Computed values

Within DFT (r2SCAN), BaGaGeSb3 (space group P21/m) is found to have a mean interatomic distance between germanium and its 6 nearest neighbouring atoms of 3.089 Å.
A (100) slab of tetragonal Zn2BaSb2 (space group P4/nmm) (thickness t = 10.1 Å) was studied in BEEF-vdW, where its density of states within about 0.2 eV of the Fermi energy equals 0.395 states/eV per atom.